We ran RPBE on rescaled PBEsol geometries on the [011] step on the (100) surface of Cu (space group Fm-3m) (unreconstructed, monatomic height) (remark: not checked against measurements; fitted to a few narrow terraces) and found that its step interaction parameter A (E_int/L = A/w² for step length L and terrace width w) is 123 meV Å. We ran RPBE on rescaled PBEsol geometries on the ledge along [010] on the (100) surface terminated by the Al layer of AlRu (space group Pm-3m) (unreconstructed, monatomic height) (remark: not checked against measurements; not resolved from the numerical error) and found that its step interaction parameter A (E_int/L = A/w² for step length L and terrace width w) is 182 meV Å. We ran LDA on rescaled PBEsol geometries on the step along [011] on the Al-ended (100) surface of NiAl (space group Pm-3m) (unreconstructed, one layer high) (remark: not checked against measurements; fitted to a few narrow terraces) and found that its step interaction parameter A (E_int/L = A/w² for step length L and terrace width w) is 372 meV Å.